First-principles data

Ni2AuCuSn4 [P-3m1]
functional: PET-OMat-S (machine-learned potential)
arithmetic mean of the Voigt and Reuss shear moduli: 36.84 GPa
Hill-averaged Young's modulus: 97.73 GPa
c11: 130.9 GPa
c12: 77.82 GPa
c13: 66.42 GPa
c33: 162.4 GPa

CdZn2STe2 [C222]
functional: MACE-MPA-0 (machine-learned potential)
arithmetic mean of the Voigt and Reuss shear moduli: 19.14 GPa
Hill-averaged Young's modulus: 51.22 GPa
isotropic Poisson ratio (VRH): 0.338
longitudinal sound velocity v_l (polycrystalline): 3.673 km/s
aggregate shear-wave velocity V_S: 1.816 km/s
Debye temperature from elastic constants: 206.7 K

Sb2InSe4Cl [C2/m]
functional: PET-OMat-S (machine-learned potential)
remark: doubtful: it relaxed to a cell whose proportions differ from the given one's by over 8%
arithmetic mean of the Voigt and Reuss shear moduli: 11.77 GPa
Hill-averaged Young's modulus: 30.35 GPa
isotropic Poisson ratio (VRH): 0.289
longitudinal sound velocity v_l (polycrystalline): 2.762 km/s
aggregate shear-wave velocity V_S: 1.504 km/s
Debye temperature from elastic constants: 163.9 K

PdCuSn [P4/nmm]
functional: MACE-MPA-0 (machine-learned potential)
arithmetic mean of the Voigt and Reuss shear moduli: 17.52 GPa
Hill-averaged Young's modulus: 49.60 GPa
c11: 117.0 GPa
c12: 96.18 GPa
c13: 81.46 GPa
c33: 126.0 GPa

Mn2Fe5Co [P3m1]
functional: SevenNet-l3i5 (machine-learned potential)
arithmetic mean of the Voigt and Reuss shear moduli: 105.5 GPa
Hill-averaged Young's modulus: 272.8 GPa
c11: 382.8 GPa
c12: 206.8 GPa
c13: 87.92 GPa
c33: 448.2 GPa

YMnPdGe2 [I-4m2]
functional: PET-OMat-S (machine-learned potential)
arithmetic mean of the Voigt and Reuss shear moduli: 40.60 GPa
Hill-averaged Young's modulus: 106.6 GPa
c11: 142.8 GPa
c12: 63.60 GPa
c13: 71.18 GPa
c33: 159.5 GPa

Cs2PdO2 [Immm], on the lattice of Rb2PdO2
functional: MACE-MPA-0 (machine-learned potential)
arithmetic mean of the Voigt and Reuss shear moduli: 23.32 GPa
Hill-averaged Young's modulus: 63.22 GPa
isotropic Poisson ratio (VRH): 0.355
longitudinal sound velocity v_l (polycrystalline): 3.852 km/s
aggregate shear-wave velocity V_S: 1.824 km/s
Debye temperature from elastic constants: 228.4 K

Fe4MnPdPt4Ni2 [P4mm]
functional: PET-OMat-S (machine-learned potential)
arithmetic mean of the Voigt and Reuss shear moduli: 75.41 GPa
Hill-averaged Young's modulus: 198.0 GPa
c11: 291.4 GPa
c12: 81.93 GPa
c13: 148.5 GPa
c33: 248.5 GPa